Simulation summary

missing O atom near the interface of an Al2SiO5 film on GaN(0001), 1.5 Å into the amorphous Al2SiO5 from interface 2, the N face, (000-1), of GaN against Al2SiO5, at a site bonded to 2 Al + 1 Si
functional: HSE06
remark: one site in one model; one charge is only metastable; the defect moves or rebonds away from this site; its rebonding leaves an atom further out short of a bond; a lower structure may be missing; this method missed its lab check
transition level above valence band of amorphous Al2SiO5 (+2/0): 4.21 eV
transition level below conduction band of amorphous Al2SiO5 (+2/0): 1.51 eV